{"formula": "SnV2Br6", "sg": "P2221", "xc": "r2SCAN", "D_calc [g/cm³]": 4.21, "energy above the convex hull of competing phases [meV per atom]": 73, "cohesive energy per atom [eV atom⁻¹]": 3.36}